Computed values

compound & system & method & remark & transition level above valence band of orthorhombic HfO2 (+1/0) [eV] & transition level above valence band of orthorhombic HfO2 (0/-1) [eV] \\
\hline
H_i near the o-HfO$_{2}$(100)/a-SiO$_{2}$ interface & z = 1.8 Å into a-SiO$_{2}$ (z = 0 at interface 1), nearest bonded atoms 1 O at q = +1 and 1 Si at q = -1 & TASK & one site in one model; a metastable level in HSE06; the H stays a proton, with its electrons on the stack's own atoms; the same calculation in HSE06 missed its lab check & 4.73 & 1.21 \\